Simulation summary

According to PBEsol ΔSCF on r2SCAN+rVV10 geometries, a surface W atom (bonded to 10 W, and to P of the adsorbate; level with the adsorbate-free surface's top heavy atom; one of 3 alike) beside reacted PCl3 (split into P (on W) and 3 × Cl (on W)) on pristine W(110) (coverage 0.88 per nm²) (remark: its lab check passed, but had no case like this; other products may be lower) has an EB(W 4f7/2) (EF = 0, calibrated to one experimental line) of 31.22 eV and a tungsten 4f7/2 core-electron binding energy shift (ΔCEBE) from the same level in the substrate of -0.17 eV.